DFT results

| Formula | Symmetry | Functional | Mean atomic volume [Å³ per atom] |
|---|---|---|---|
| Hf2CoCu intermetallic | Fm-3m | GGA-PBE | 16.4 |
| Ge2TeS | R3m | GGA-PBE | 24.6 |